Simulation summary

| Crystal | Case | Method | Remark | LTC at room temperature with a 20 nm boundary MFP [W/(m·K)] | LTC at room temperature with a 100 nm boundary MFP [W/(m·K)] | LTC at room temperature with a 1000 nm boundary MFP [W/(m·K)] |
|---|---|---|---|---|---|---|
| zinc blende SiC | substitutional iodine impurity at the carbon site (IC), charge state +3, free-carrier scattering neglected, defect concentration 1 × 10²⁰ cm⁻³ | HSE06 (partly with r2SCAN force constants) + T-matrix and Boltzmann transport | the same calculation in r2SCAN missed its lab check on dopants that give free carriers; the defect's scattering is probably a little low; may not be converged in the phonon mesh; from a small supercell, whose images affect the defect strongly | 28.4 | 57.9 | 87.9 |